DFT results

According to DFT-HSE06, monoclinic CeCl₆CuK (C2/c, #15) has a sizes of the largest moments within atomic spheres (Ce) of 0.97 μB and a sizes of the largest moments within atomic spheres (Cu) of 0.69 μB.
According to DFT-HSE06, monoclinic Cl₆MgNaTi (C2/c, #15) has a sizes of the largest moments within atomic spheres (Ti) of 0.83 μB.